Simulation summary

Q: What does PET-OMAD-S (machine-learned potential) give for SnSi2 (space group C2/m)?
A: The V/N is 24.2 Å3/atom.

Task: estimate the PET-OMat-S (machine-learned potential) result for trigonal Sb2Sc3Se (space group P-3m1).
Answer: G_VRH 35.36 GPa, E_VRH 90.40 GPa, elastic constant C11 109.7 GPa, elastic constant C12 39.40 GPa, elastic constant C13 53.00 GPa and elastic constant C33 101.0 GPa

Q: What does PBEsol give for Ta3Mo2 (space group I4/mmm)?
A: The softest optical mode frequency at q = 0 (negative if unstable) is 70.70 cm-1, the ρ_ab (phonon-limited, 300 K) is 7.080 uOhm cm, the c-axis resistivity due to electron-phonon scattering at 300 K is 10.17 uOhm cm, the λ is 0.508 and the electronic MFP λ_e (T = 300 K) is 9.881 nm.

Task: estimate the r2SCAN result for tetragonal MnPtRhTa (space group I-4m2).
Answer: magnetization M 0.00 μB per atom

Q: What does r2SCAN give for InAl3B2P6 (space group P3m1)?
A: The softest optical mode frequency at q = 0 (negative if unstable) is 52.00 cm-1.

Q: What does HSE06 give for tetragonal Hg4S3Se (space group I4/mmm)?
A: The formation energy is -0.03 eV atom⁻¹.

Task: estimate the B1WC result for GaAlBP3 (space group P3m1) (at 4 GPa).
Answer: calculated min. direct gap 2.204 eV

Q: What does PET-OMat-S (machine-learned potential) give for rhombohedral MgTe (space group R3m) (at 0.5 GPa)?
A: The mean phonon thermal conductivity κ_ph at a temperature of 300 K is 9.163 W/m-K, the phonon thermal conductivity perpendicular to the c-axis at 300 K is 9.208 W/m-K, the c-axis component of the lattice thermal conductivity tensor at 300 K is 9.074 W/m-K and the average lattice thermal conductivity of the isotopically pure crystal at 300 K is 9.442 W/m-K.

Q: What does PBEsol give for hexagonal β-CCuNS (biaxial ε_∥ = +1%, (10-10) plane)?
A: The softest optical mode frequency at q = 0 (negative if unstable) is 34.14 cm-1, the mean electronic dielectric constant ε_∞ is 5.022 and the orientationally averaged refractive index in the long-wavelength limit is 2.241.

Task: estimate the PBEsol result for monoclinic H4Lu4S2SeTe (space group C2/m).
Answer: softest optical mode frequency at q = 0 (negative if unstable) 82.17 cm-1, mean electronic dielectric constant ε_∞ 9.641 and orientationally averaged refractive index in the long-wavelength limit 3.105

Task: estimate the r2SCAN result for rhombohedral GaHf2Mn3 (space group R-3m) (biaxial ε_∥ = +1%, (0001) plane).
Answer: calculated bandgap energy 0.00 eV

Task: estimate the LAK result for Mn3Co (space group Pm-3m) (remark: doubtful).
Answer: calculated bandgap energy 0.00 eV

Q: What does GFN1-xTB (tight binding) give for Ag2TeI4 (space group I4/m) (-0.8% biaxial strain in the (100) plane)?
A: The calculated min. direct gap is 2.530 eV.

Q: What does MACE-MPA-0 (machine-learned potential) give for Hg2WMoN4 (space group P-6m2) (remark: doubtful: it relaxed to a cell whose proportions differ from the given one's by over 8%; without LO-TO splitting)?
A: The highest Γ-point phonon frequency is 761 cm-1.

Q: What does r2SCAN give for SnPbGe3Si3 (space group Pm) (+1.6% biaxial strain in the (001) plane, other dimensions held) (remark: without LO-TO splitting)?
A: The highest Γ-point phonon frequency is 349 cm-1.

Task: estimate the PBEsol result for tetragonal Cd3Rh4Ti (space group P4/mmm).
Answer: softest optical mode frequency at q = 0 (negative if unstable) 63.75 cm-1

Q: What does PBEsol+DMFT give for MnRuAuAl (space group F-43m)?
A: The calculated bandgap energy is 0.00 eV.

Q: What does r2SCAN give for tetragonal CsH2KPd (space group I4mm)?
A: The calculated min. direct gap is 1.521 eV.

Task: estimate the evGW0@r²SCAN result for rhombohedral Ca2In4O7S (space group R3m).
Answer: calculated min. direct gap 3.197 eV

Q: What does OFR2 give for Ti2TaMo3 (space group Cmmm)?
A: The V/N is 15.8 Å3/atom.

Q: What does r²SCAN+D3(BJ) give for rhombohedral Br6Cu2Mo (space group R-3) (biaxial ε_∥ = -1.2%, (0001) plane)?
A: The strain perpendicular to the (0001) plane is 0.624 %.

Q: What does PBEsol give for trigonal CMo2NTa2 (space group P-3m1)?
A: The density of electronic states g(E) within roughly 0.2 eV on either side of the Fermi level is 0.552 states/eV per atom, the G_VRH is 126.3 GPa, the E_VRH is 328.9 GPa, the elastic constant C11 is 445.6 GPa, the elastic constant C12 is 165.1 GPa and the elastic constant C13 is 204.1 GPa.

Q: What does PET-OMat-S (machine-learned potential) give for orthorhombic Al2In3N4Sb (space group Imm2) (remark: without LO-TO splitting)?
A: The highest Γ-point phonon frequency is 646 cm-1.

Q: What does BLYP give for tetragonal AlBN2 (space group P-4m2) (biaxial ε_∥ = +1.5%, (110) plane)?
A: The calculated min. direct gap is 3.367 eV.